Computed values

Formula & Symmetry & Case & Theory & Result \\
\hline
chalcopyrite AlInAs$_2$ & - & - & HSE06 with spin-orbit coupling & difference between the direct and fundamental band gaps (HSE06+SOC) 0.00 eV; HSE06 band gap reduction due to spin-orbit coupling 0.11 eV \\
AlFeCo$_2$ & P4/mmm & (001) face & r²SCAN & surface energy 2.63 J m-2 \\